DFT results

With PET-OMat-S (machine-learned potential), we obtain for a sheet of HAlSO (remark: doubtful: the cell and its end members may not have kept one structure) a ΔE_mix vs. isostructural 2D HAlO2 and 2D HAlS2 of -11.83 meV per atom.